{"formula": "gas-phase electron-impact dissociative ionization Ga(allyl) + e⁻ → Ga⁺ + allyl + 2e⁻", "xc": "r2SCAN-D4//ωB97X-D3(BJ)", "remark": "not checked against measurements", "thermochemical threshold energy at 0 K [eV]": 8.35}
{"formula": "pristine (100) surface of TiN", "case": "MoCl5 adsorbed on a full inhibitor layer of 1,2,4-triazole (bound by triazole → C2H2N3* + ½ H2; 5.6 per nm²), less one molecule per cell,, 1.78 nm² surface unit cell", "xc": "transition-state theory on rev-vdW-DF2//r2SCAN+rVV10", "remark": "not checked against measurements; with estimated vibrations", "Arrhenius activation energy of molecular desorption (400 °C) [eV]": 1.26, "log10 of the rate constant of molecular desorption in s⁻¹ (250 °C)": 7.1, "log10 of the rate constant of molecular desorption in s⁻¹ (400 °C)": 9.9, "log10 of the rate constant of molecular desorption in s⁻¹ (550 °C)": 11.6}
{"formula": "AlI* + H* → Al* + HI* on Al/Co-terminated CoAl(110)", "xc": "harmonic transition-state theory on r2SCAN+rVV10//rev-vdW-DF2", "remark": "the same calculation in rev-vdW-DF2 missed its lab check on barriers; no saddle, and the path may rise further; the slab's lower magnetic state isn't used", "log10 of the forward rate constant in s⁻¹ (200 °C, per site at unit coverages)": -11.1, "log10 of the forward rate constant in s⁻¹ (300 °C, per site at unit coverages)": -6.7, "log10 of the forward rate constant in s⁻¹ (400 °C, per site at unit coverages)": -3.6}
{"formula": "monoclinic ZrO2", "sg": "P21/c", "case": "Re on Zr's site, net spin 1 μB at charge -2 and 0 μB at charge -3", "xc": "r²SCAN", "remark": "one charge is never the lowest (negative U); the spin is unsure", "mass-weighted displacement ΔQ between the charge states (-2/-3) [amu^½ Å]": 6.95, "largest displacement of an atom between the charge states (-2/-3) [Å]": 0.74}